First-principles data

DyGaSn (Cmcm)
functional: DFT (r2SCAN)
density: 8.19 g/cm3
energy above the lowest-energy combination of other phases: 136 meV atom⁻¹
N(E$_{F}$): 0.43 per eV per atom

CuKS$_{2}$ (Cmcm)
functional: r2SCANh
magnetic moment per atom: 0.0 μB/atom

YB$_{2}$C$_{2}$(112) (I4/mcm)
functional: DFT (r2SCAN)
vacuum work function: 3.5 eV

Sn$_{3}$Rh$_{4}$LaSb$_{9}$ (R3)
functional: r2SCAN+rVV10
elastic shear modulus: 59 GPa
Young's modulus of elasticity: 148 GPa

TaKSe$_{2}$ (P6$_{3}$/mmc)
functional: hybrid DFT (HSE06)
calculated band gap: 1.1 eV

HgBa$_{2}$F$_{6}$ (P-3m1)
functional: r2SCAN0
calculated lowest direct bandgap: 6.39 eV
density: 6.69 g/cm3
energy above the lowest-energy combination of other phases: 55 meV atom⁻¹

Ga$_{2}$InN$_{3}$ (Imm2)
functional: r2SCAN+rVV10
density: 6.53 g/cm3
energy above the lowest-energy combination of other phases: 36 meV atom⁻¹
energy of cohesion: 4.34 eV per atom

BiCuBa$_{2}$ (Fm-3m), temperature: 300, bands: hse06, carriers: electrons, doping: 19
functional: AMSET without the carriers' screening of phonons (r2SCAN's bands fitted to HSE06's, with spin-orbit coupling)
thermoelectric power from AMSET for 10¹⁹ electrons/cm³ at 300 K: -284 μV K⁻¹
(S²σ)_max (n-type, T = 300 K, AMSET): 70.1 μW/(cm K²)
maximum n-type power factor along the best axis at 300 K (AMSET): 70.1 μW/(cm K²)
thermoelectric power factor (PF) anisotropy ratio, best/worst axis, with electron doping optimised for the best axis (AMSET, T = 300 K): 1.0
maximum figure of merit zT under electron doping at 300 K using an assumed lattice thermal conductivity: 1.10